| crystal | space group | theory | remark | highest-frequency Γ mode without LO–TO splitting [cm^-1] |
|---|---|---|---|---|
| ordered K₁.₅Na₀.₅Te₂O₅ | Pm | MACE-MPA-0+D3(BJ) (machine-learned potential) | without LO-TO splitting | 810 |